Task: estimate the transition-state theory on ωB97M-V//r²SCAN+rVV10 result for the reaction O-H* + Hf(MeCp)2Me(OMe) → O-Hf(MeCp)2(OMe)* + CH4 (Hf(MeCp)2Me(OMe) = methoxo(methyl)bis(methylcyclopentadienyl)hafnium) at a full inhibitor layer of acetic acid (bound by AcOH + OH* → C2H3O2* + H2O; 3.4 per nm²), less one molecule per cell, on amorphous SiO2 with 4.1 OH per 100 Å² of surface (cell footprint 1.45 nm², gas pressure set to 10 Pa) (remark: not checked against measurements; one patch of a glass that a learned potential made; the slab has a lower form; with estimated vibrations).
Answer: kB T² d ln k/dT for the reaction from the adsorbed state at 250 °C 1.13 eV, log10(k/s⁻¹) from the adsorbed state at 250 °C 2.1, common logarithm of the rate coefficient for the reverse process (per second) at 250 °C -8.5 and log10 of the fraction of impinging molecules that react at 250 °C -6.7

Q: What does transition-state theory on ωB97M-V//r²SCAN+rVV10 give for the reaction NH2* + Hhfac → hfac* + NH3 (Hhfac = hexafluoroacetylacetone (enol)) on a-Si3N4 surface bearing 4.3 NH2 groups and 4.3 NH groups per nm² (cell footprint 1.16 nm², gas pressure set to 10 Pa) (remark: r2SCAN+rVV10 missed its lab check on sticking probabilities; a lower path may exist; its edge-sharing tetrahedra may be unusually reactive; one patch of a glass that a learned potential made; the slab has a lower form)?
A: The kB T² d ln k/dT for the reaction from the adsorbed state at 250 °C is 0.77 eV, the log10(k/s⁻¹) from the adsorbed state at 250 °C is 5.4, the common logarithm of the rate coefficient for the reverse process (per second) at 250 °C is 4.3 and the log10 of the fraction of impinging molecules that react at 250 °C is -5.3.

Q: What does transition-state theory on r²SCAN+rVV10 give for the reaction Ru(PhEt)(Et-chd) → Ru(PhEt)* + Et-chd* (Ru(PhEt)(Et-chd) = (1-ethyl-1,4-cyclohexadiene)(ethylbenzene)ruthenium) on bare Ru(0001) (1.01 nm² cell, gas at 10 Pa) (remark: this method missed its lab check on sticking probabilities; a higher saddle may lie on the way; crowded by its periodic images; the adsorbed molecule has a nearly broken bond)?
A: The kB T² d ln k/dT for the reaction from the adsorbed state at 250 °C is 1.38 eV, the log10(A / s⁻¹) for the reaction from the adsorbed state at 250 °C is 14.5 and the log10(k/s⁻¹) from the adsorbed state at 250 °C is 1.2.